Simulation summary

compound  symmetry  method  computed lowest direct band-gap energy E_dir [eV]
rhombohedral Ca4P2ClI  R-3m  hybrid DFT (HSE06)  2.768